Q: What does r2SCAN with half a core hole give for an O atom (neighbours Ga at 1.80 Å (which has 4 O), Zn at 1.91 Å (2 O), In at 2.12 Å (5 O); 3.22 Å from the defect) at an O vacancy (charge 0; the missing O was bonded to 2 In, 1 Ga and 1 Zn; nearest metals Ga at 1.6 Å, Zn at 1.7 Å, In at 2.5 Å, In at 3.2 Å and Ga at 3.8 Å) in low-density amorphous structure of InGaZnO4 at 5.24 grams per cubic centimetre (spectrum broadened by 1 eV, photon energies calibrated using the experimental ZnO peak) (remark: such values missed their lab check; a learned potential made the glass)?
A: The photon energy at which the O K-edge absorption cross section first reaches 0.25 Mb is 531.33 eV, the centroid energy of the O K-edge absorption spectrum between 528 and 548 eV is 539.19 eV, the X-ray absorption peak energy E_p (O K edge, 1st of 2 peaks) is 534.0 eV and the O K-edge NEXAFS peak energy (2nd peak out of 2) is 541.1 eV.

Q: What does LAK with a full core hole on r2SCAN geometries give for an O atom (neighbours Ga at 1.86 Å (which has 4 O), Ga at 1.94 Å (5 O), Zn at 2.05 Å (5 O), In at 2.36 Å (6 O); 2.26 Å from the defect) at an O vacancy (charge +2; the missing O was bonded to 1 In, 2 Ga and 1 Zn; nearest metals In at 2.3 Å, Ga at 2.3 Å, Ga at 2.4 Å, Zn at 2.9 Å and Ga at 3.0 Å) in amorphous multicomponent oxide with In, Ga and Zn cations in a mole ratio of 3:2:1 (spectrum broadened by 1 eV, photon energies calibrated using the experimental ZnO peak) (remark: such values missed their lab check; a learned potential made the glass)?
A: The photon energy at which the O K-edge absorption cross section first reaches 0.25 Mb is 532.25 eV, the centroid energy of the O K-edge absorption spectrum between 528 and 548 eV is 538.79 eV, the X-ray absorption peak energy E_p (O K edge, 1st of 3 peaks) is 535.0 eV, the O K-edge NEXAFS peak energy (2nd peak out of 3) is 537.8 eV and the energy position of peak 3 of 3 in the O K-edge absorption spectrum is 539.8 eV.